According to r²SCAN, hexagonal Hf$_2$Ti$_2$Nb$_2$CdB$_{10}$O$_2$ in P$\bar{6}$m2, #187 has a volume per atom of 10.4 A^3/atom.
At the r²SCAN level, Hf2Ti2C3 in C2/m shows a volume per atom of 12.8 A^3/atom.
According to r²SCAN, trigonal CdZnHf$_4$N$_3$ in P3m1, #156 has a volume per atom of 14.4 A^3/atom.
At the r²SCAN level, OsIr3Al5 in Cmmm shows a volume per atom of 13.5 A^3/atom.
According to r²SCAN, ThZr5C4N2 in P21/m has a volume per atom of 13.7 A^3/atom.
According to r²SCAN, hexagonal Ta$_3$SbSe$_6$ in P6$_3$22, #182 has a volume per atom of 23.0 A^3/atom.
At the r²SCAN level, SrCaO2 in R-3m shows a volume per atom of 15.4 A^3/atom.
At the GGA-PBEsol level, tetragonal ScZr$_2$Pd$_2$ in I4/mmm, #139 shows a volume per atom of 18.6 A^3/atom.